Simulation summary

Within PBE, gallium aluminum arsenide (GaAlAs2) [C2, monoclinic] is found to have an energy relative to the ordered C222 structure of -0.517 meV atom⁻¹.
Within PBEsol, SnSi2Ge3 [I-4m2, tetragonal] is found to have an energy relative to the ordered C222 structure of 3.199 meV atom⁻¹.
Within PBE, In3P2As [C2221, orthorhombic] is found to have an energy relative to the ordered C222 structure of -1.121 meV atom⁻¹.
Cd2SeTe [C222] (P-4m2 order) was studied in PBE+D3, where its energy relative to the ordered C222 structure equals 5.734 meV atom⁻¹.
Within PET-OMat-S (machine-learned potential), strontium palladium gold germanide (Sr2PdAu3Ge4) [Ibam, orthorhombic] (Ibam-ordered, unlike-pair fraction 25%) is found to have an energy relative to the ordered C222 structure of -5.630 meV atom⁻¹.